dissociation of adsorbed (CH₃)₂NNH₂ to adsorbed N(CH₃)₂ and NH₂ on the Ru(0001) surface with NH preadsorbed at a coverage of 9.8 nm⁻², A = 1.02 nm² | r²SCAN+rVV10//rev-vdW-DF2 (remark: the same calculation in rev-vdW-DF2 missed its lab check on clean surfaces' barriers; the layer rearranges into a higher form than its reference, and a lower one may exist; it binds differently on the clean surface) | ΔΔE_TS (covered − clean, each vs. gas phase): 1.50 eV
Zr in fcc Cu: grain-boundary diffusion, Σ9 (221)[1-10] symmetric tilt | PBEsol (remark: the same calculation in r2SCAN missed its lab check; may depend on the cell's width) | Em(Zr_Cu–V_Cu) along [11-4]: 1.88 eV | Zr interstitial/interstitialcy migration energy, [1-10] direction: 0.60 eV
normal Si-O bond in the near-interface region of SiO₂ on GaN(1-100), 1.3 Å into the amorphous SiO2 from interface 1, total charge 0, reaction: among the atoms of Si-O + a free H atom, a step that forms O-H | HSE06 + transition-state theory with a kT/h prefactor (remark: one path at one site in one model; a more direct path may be much lower; not checked against measurements) | lg(kf/s⁻¹), ZPE-corrected, at 125 °C: -0.8 | lg(kf/s⁻¹), ZPE-corrected, at 400 °C: 5.0
diamond(100)-(2×1) surface whose dimer atoms each carry one H, etch step (*C)2(*CH)CH + Cl(g) → (*C)2(*CH)C• + HCl(g) (Cl• taking H), cell area 1.01 nm² | RPBE//r²SCAN+rVV10 (remark: not checked against measurements; without the halogen atom's spin-orbit coupling) | ΔE (separated reactants → separated products): -0.05 eV
Pt₂Si (diplatinum silicide) (I4/mmm), isolated 0.2 nm thick (112) slab, 1 monolayer, 300 K, transport along [1-10] | PBEsol + non-self-consistent spin-orbit coupling on rescaled r²SCAN geometries (remark: not checked against measurements) | ballistic conductance per unit width at E − EF = -0.2 eV: 4.74 G₀/nm | ballistic conductance per unit width at E − EF = -0.1 eV: 4.80 G₀/nm | ballistic conductance per unit width at E − EF = +0.1 eV: 2.98 G₀/nm | ballistic conductance per unit width at E − EF = +0.2 eV: 3.03 G₀/nm
β-Si3N4(0001) with 6.0 NH2 and 6.0 NH per nm², band of the rock of NH2 bonded to Si (the 3rd highest in wavenumber of 3 such; one mode per cell) at the reacting site after the step N-HfCl(NH2)2* + NH3 → N-Hf(NH2)3* + HCl (earlier: HfCl4 binds at N-H and loses Cl as HCl, then NH3 replaces the grafted group's Cl with NH2, releasing HCl (twice)), 1.5 nm² cell | PBEsol (remark: not checked against measurements; the product may have lower forms; less sure, as it couples to atoms that were held; rough, from few k-points) | total in-plane IR intensity per cell (both components added): 180 km/mol
InP (indium phosphide), Si_In–V_P center, charge 0, Cs symmetry, local vibrational mode: the highest of 6 | RPBE at r²SCAN's lattice | vibrational wavenumber in the harmonic approximation using a cell with 64 sites and a single k point: 376 cm^-1
clean β-Ga₂O₃(010) slab, band of the symmetric C-H stretch of CH3 bonded to Si (3 modes per cell) at the reacting site after the step SiMe3(NMe2) → SiMe3* + NMe2*, simulation cell of 1.4 nm² | r²SCAN+rVV10 (remark: such values missed their lab check in r2SCAN+rVV10; the product may have lower forms) | lowest harmonic frequency in the band: 2964 cm^-1 | harmonic wave number of the uppermost mode in the band: 3017 cm^-1